First-principles data

compound; space group; system; method; result; expt.
GaAlAs2; Cm; -; AM05; ΔHf -0.36 eV/atom; -
L12 FePd3; -; -; optB88-vdW; "DOS within ~0.2 eV of EF 0.805 states/eV per atom; Fermi velocity averaged over the Fermi surface 3.067 10⁵ m/s; electron spin polarization in an energy window around EF -47.66 %; largest on-site spin moment 3.332 μ_B"; ordered moment 3 μB (for Fe, atomically ordered, neutron diffraction)
Gd3Ag4Ge; I4/mcm, tetragonal; -; PBE+U; largest on-site spin moment 6.970 μ_B; -
Mg2HfGeO6; R3, rhombohedral; -; MACE-MPA-0 (machine-learned potential); "single-crystal elastic constant C44 83.53 GPa; ν (Hill average) 0.267; aggregate compressional wave velocity VP 6.545 km/s; polycrystalline shear wave velocity 3.691 km/s; ΘD (elastic) 553.0 K"; -
Ti2Co3Al3; P-4m2; -; DFT-PBE; ΔHf -0.34 eV/atom; -
Al6Sb5As; Pm; +3% uniaxial strain along [100]; DFT (r2SCAN); calculated bandgap energy 0.94 eV; -
Ti4In2SiO; P-3m1, trigonal; -; DFT-PBEsol; ΔHf -0.83 eV/atom; -
Ba2ScNbO6; P4/mmm, tetragonal; uniaxial strain ∥ [110]: +3%, transverse dimensions constant; DFT (r2SCAN); "energy relative to the unstrained structure 10.77 meV per atom; uniaxial tensile stress (negative in compression) 8.353 GPa"; -
ZrVAl6; P4/mmm, tetragonal; shear strain of +2.25% between the [110] and [001] directions; DFT-PBEsol; net magnetization 0.20 μ_B/atom; -
VWN2; Imm2, orthorhombic; +1.6% uniaxial deformation along [001]; MACE-MPA-0 (machine-learned potential); "energy relative to the unstrained structure 3.120 meV per atom; uniaxial tensile stress (negative in compression) 6.551 GPa"; -
CuAsF4; Cmmm; at 8 GPa; DFT-PBE; atomic volume 12.9 Å3/atom; -
Ag5NiSn2; Pmm2; +1.6% uniaxial strain along [001]; PET-OMat-S (machine-learned potential); atomic volume 18.4 Å3/atom; -
HfGeO4; P4/mmm, tetragonal; -; DFT (r2SCAN); "theoretical density 8.797 g/cc; mean nearest-neighbor separation 2.111 angstrom; a-axis lattice constant 3.475 angstrom; cell parameter along the c axis 4.925 angstrom; average of the 8 shortest interatomic distances from the Ge site 2.102 angstrom"; -
MoSe3; Imma, orthorhombic; -; DFT-PBEsol; atomic volume 22.1 Å3/atom; -
Ir2Ni2SiGe; P3m1, trigonal; at a pressure of 2.5 GPa; DFT-PBEsol; "a-axis lattice constant 4.043 angstrom; cell parameter along the c axis 5.298 angstrom; theoretical density 13.34 g/cc; mean nearest-neighbor separation 2.427 angstrom; d_avg (Ir site to first-shell neighbours) 2.647 angstrom"; -
MgCdZn4O6; P3m1; -; MACE-MPA-0 (machine-learned potential); single-crystal elastic constant C44 28.06 GPa; -